{"compound": "B on Si's site with added H near the interface of nitrided SiO2 on 4H-SiC(11-20)", "system": "d = 1.9 Å into 4H-SiC from interface 1", "method": "TASK", "remark": "one site in one model; one charge is only metastable; its depth differs with its charge; the same calculation in HSE06 missed its lab check", "transition level above valence band of 4H-SiC (0/-2) [eV]": 3.41, "transition level above valence band of 4H-SiC (-1/-2) [eV]": 3.47}